O vacancy close to the SiO2/Al0.25Ga0.75N interface for the two polar orientations of Al0.25Ga0.75N, 5.9 Å into the amorphous SiO2 from interface 1, the metal face, (0001), of Al0.25Ga0.75N against SiO2, total charge 0, reaction: among the atoms of Si-Si + H2, a step that breaks H-H and forms Si-H and Si-H; DFT-r2SCAN (remark: one path at one site in one model; may include a change elsewhere in the stack; not checked against measurements); FS energy referenced to the separated reactants, neutral site and gas-phase H2: -2.69 eV
O vacancy close to the o-Hf0.5Zr0.5O2(100)/a-Al2O3 heterointerface, 5.1 Å into the amorphous Al2O3 from interface 1, total charge 0, reaction: the O vacancy + H2 → 2 H on its cations; DFT-HSE06 (remark: one path at one site in one model; may include a change elsewhere in the stack; not checked against measurements); FS energy referenced to the separated reactants, neutral site and gas-phase H2: -1.01 eV